Simulation summary

formula	space group	theory	remark	energy of mixing from CaLaAgTe3 and SrLaAgTe3 in the P21/m structure [meV/atom]
SrCaLa2Ag2Te6	Pm	r²SCANh	doubtful: it includes the strain energy of another functional's geometry	2.619